Computed values

tetragonal PdCoP (P4/nmm, no. 129)
functional: PBEsol+DMFT
largest long-lived d-shell local moment in the paramagnetic state: 0.035 Bohr magnetons
largest instantaneous d-electron local moment: 1.354 Bohr magnetons
quasiparticle mass enhancement: 1.182

orthorhombic Y$_2$GeO$_5$ (Cmc2$_1$, no. 36)
functional: SG4
m$_e$*: 0.52 m_0